{"compound": "an O vacancy near the interface of amorphous La2O3 on amorphous SiO2", "system": "3.3 Å into the amorphous SiO2 from interface 2, at a site bonded to 2 Si", "method": "HISS", "remark": "one site in one model; a metastable level in HSE06; a nearby site is lower; a lower state of another sort isn't counted; the same calculation in HSE06 missed its lab check", "ε(+2/+1) − E_VBM, a-La2O3 [eV]": 2.08}
{"compound": "oxygen-vacancy–hydrogen complex near the interface of an amorphous La2O3 film on amorphous HfO2", "system": "0.5 Å into the amorphous HfO2 from interface 1", "method": "TASK", "remark": "one site in one model; one charge is only metastable; the glass itself may hold the carrier; the passivant doesn't stay bonded at the defect; includes a wider rearrangement of the stack; the same calculation in HSE06 missed its lab check", "ε(+2/+1) − E_VBM, a-La2O3 [eV]": -0.12}